Calculations on CsCl-type lithium auride (+3.6% shear deformation between [001] and [110]) with RPBE yield a density of states within about 0.2 eV of the Fermi level of 0.229 states/eV per atom, a mean Fermi velocity of 11.33 10⁵ m/s, an energy relative to the unstrained cell of 2.370 meV/atom and a shear stress of 1.360 GPa.